DFT results

crystal	case	method	remark	result
non-crystalline TiO2 with 4.1 surface OH groups per square nanometer	reaction C5H13O2Si* + H2O → C5H14O3Si + H* at a full inhibitor layer of trimethoxy(propyl)silane (bound by Si(nPr)(OMe)3 + H* → SiC5H13O2* + CH4O; 2.0 per nm²), 1.46 nm² cell	HSE06-D3(BJ)//r2SCAN+rVV10	r2SCAN+rVV10 missed its lab check on layers' densities and losses; one patch of a glass that a learned potential made; the reference surface relaxed to a lower form	activation barrier (from the adsorbed state) 1.78 eV; transition-state energy (relative to the separated reactants) 0.99 eV; reaction energy (from the separated reactants to the adsorbed products) 0.20 eV; reaction energy (from the separated reactants to the separated products) 1.47 eV; desorption energy of the gaseous product 1.27 eV
clean (111) surface of copper	reaction C2H5* → C2H4 + H* at a full inhibitor layer of iodoethane (bound by EtI → C2H5* + I*; 2.7 per nm²), 1.48 nm² cell	optB88-vdW//r2SCAN+rVV10	r2SCAN+rVV10 missed its lab check on layers' densities and losses	activation barrier 0.82 eV; reaction energy (to the adsorbed products) 0.37 eV; reaction energy (to the separated products) 0.74 eV; desorption energy of the gaseous product 0.37 eV
OH/H-terminated Si(100)-(2×1), one of each per dimer, with all OH groups on the same side of the dimer row	reaction O-H* + SiH2(NEt2)2 → O-SiH2(NEt2)* + HNEt2 (first ligand exchange), 1.18 nm² cell	r2SCAN+rVV10	this method missed its lab check on barriers; crowded by its periodic images	activation barrier (from the adsorbed state) 0.29 eV; transition-state energy (relative to the separated reactants) -0.53 eV; reverse barrier (from the adsorbed products) 0.81 eV
otherwise H-passivated 4H-SiC(0001) surface with bilayer-high steps	reaction C2H5* → H* + C2H4(g) (β-hydride elimination; the group's β H atom goes to the C atom that bore the alkyl) at two neighbouring atoms of a step's edge (C-C2H5 and C-H), 2.62 nm² cell	rev-vdW-DF2//r2SCAN+rVV10	not checked against measurements; a lower path may exist	activation barrier 3.35 eV; reverse barrier (from the adsorbed products) 3.10 eV
non-crystalline SiO2 with 4.1 surface OH groups per square nanometer	reaction OH* + CF3C2H4SH → C3H4F3S* + H2O, 1.45 nm² cell	HSE06-D3(BJ)//r2SCAN+rVV10	r2SCAN+rVV10 missed its lab check on barriers; an unconfirmed saddle; one patch of a glass that a learned potential made; the slab has a lower form	activation barrier (from the adsorbed state) 1.43 eV; transition-state energy (relative to the separated reactants) 0.67 eV
clean β-Si3N4(10-10) surface	etch step *NH + HBr(g) → Br (on 1 Si) + *NH-H (HBr splitting its H-Br bond; once the site has reacted with 1 HBr), 1.32 nm² cell	r2SCAN+rVV10	not checked against measurements; a barrierless path may exist	activation barrier (from the adsorbed state) 0.06 eV; transition-state energy (relative to the separated reactants) -0.42 eV
GaN(0001)-(2×2)-Ga_ad, clean surface	reaction Al(CH3)3(g) → Al(CH3)2* + CH3* (dissociative adsorption; Al(CH3)2 goes to the Ga rest atom and CH3 to the Ga adatom) at an adatom and the nearest rest atom (bare Ga and bare Ga), 1.05 nm² cell	r2SCAN+rVV10	this method missed its lab check on barriers; a higher saddle may lie on the way; the saddle covers only a later part of the step	activation barrier (from the start of the path) 0.04 eV; transition-state energy (relative to the separated reactants) -1.75 eV; reverse barrier 0.29 eV; overall barrier (largest rise from any state to a later one) 0.04 eV
non-crystalline Ta2O5 with 4.7 surface OH groups per square nanometer	reaction C5H13O2Si* + H2O → C5H14O3Si + H* at a full inhibitor layer of trimethoxy(propyl)silane (bound by Si(nPr)(OMe)3 + H* → SiC5H13O2* + CH4O; 1.6 per nm²), 1.27 nm² cell	r2SCAN+rVV10	this method missed its lab check on layers' densities and losses; one patch of a glass that a learned potential made; other bonds change too; the slab has a lower form	activation barrier (from the adsorbed state) 2.44 eV; transition-state energy (relative to the separated reactants) 1.89 eV; reaction energy (from the separated reactants to the adsorbed products) -0.26 eV; reaction energy (from the separated reactants to the separated products) 1.46 eV; desorption energy of the gaseous product 1.72 eV
otherwise clean Si(001)-2×1, with its top layer of Ge	reaction AsH* → As* + H* (decomposition of an adsorbed fragment; the group's H moves to a surface Ge atom that is two bonds from its site) bridging the two atoms of one dimer (Ge and Ge), 2.36 nm² cell	RPBE//r2SCAN+rVV10	r2SCAN+rVV10 missed its lab check on barriers	activation barrier 1.14 eV; reverse barrier 0.91 eV
bare Ru(0001)	reaction SiMe3(NHSiMe3) → Si2C5H16N* + CH3* (SiMe3(NHSiMe3) = hexamethyldisilazane), 1.01 nm² cell	RPBE//r2SCAN+rVV10	r2SCAN+rVV10 missed its lab check on barriers	activation barrier (from the adsorbed state) 1.37 eV; transition-state energy (relative to the separated reactants) 2.19 eV
amorphous Al2O3	reaction Al-O + H2O → Al-OH + H-O of one molecule with one Al-O bond, at one 1.95 Å bond picked as typical, with the attacked Al bonded to 5 O, and the leaving O to 3 Al at angles of 98° and 121° to the bond	r2SCAN+rVV10	barely checked against measurements; a learned potential made the glass; other bonds change too; probably about 0.2 eV too low, to judge by coupled cluster on molecules; the search is unsure in glasses with a metal; includes the molecule's move from another atom, where it may react more easily	activation barrier (from the molecule's lowest state beside the bond) 2.27 eV
AlN(10-10) with full NH2 coverage of the surface Al sites and full H coverage of the surface N sites (one per site)	reaction N-H* + SiMe3(NMe2) → N-SiMe3* + HNMe2 (first ligand exchange), 0.93 nm² cell	r2SCAN+rVV10	this method missed its lab check on barriers	activation barrier (from the adsorbed state) 1.87 eV; transition-state energy (relative to the separated reactants) 1.27 eV; reverse barrier (from the adsorbed products) 1.91 eV; overall barrier (largest rise from any state to a later one, desorption included) 1.87 eV
clean (110) surface of tungsten	reaction benzotriazole → C6H4N3* + H* (by C-H scission), 1.13 nm² cell	optB88-vdW//r2SCAN+rVV10	r2SCAN+rVV10 missed its lab check on barriers	activation barrier (from the adsorbed state) 0.72 eV; transition-state energy (relative to the separated reactants) -2.70 eV
clean bixbyite Y2O3(111)	ligand transfer O* + SOCl2 → O-SOCl* + Cl*, which hands Cl to a top Y atom (originally bonded to 5 O), 1.94 nm² cell	rev-vdW-DF2//r2SCAN+rVV10	not checked against measurements; a lower path may exist	activation barrier (from the adsorbed state) 0.53 eV; transition-state energy (relative to the separated reactants) -0.62 eV; reverse barrier 0.93 eV
2×1-reconstructed Ge(001), otherwise H-terminated	reaction SiH2CH3* → SiH* + CH4(g) (elimination from an adsorbed fragment; the group's CH3 leaves with one of its own H atoms) at the two atoms of one dimer (Ge-SiH2CH3 and Ge-H), 2.56 nm² cell	HSE06-D3(BJ)//r2SCAN+rVV10	not checked against measurements	activation barrier (from the start of the path) 2.84 eV; reverse barrier (from the adsorbed products) 1.25 eV; overall barrier (largest rise from any state to a later one, desorption included) 2.84 eV
hydroxylated monoclinic ZrO2(-111) surface bearing 4.5 bridging OH/nm²	etch step *Zr + *OH + HI(g) → *Zr-I + H2O(g) (HI turning OH into H2O), 1.33 nm² cell	r2SCAN+rVV10	not checked against measurements; no saddle was found; the barrier from the intact adsorbed state is unknown	activation barrier (from the start of the path) 0.00 eV; overall barrier (largest rise from any state to a later one, desorption included) 0.89 eV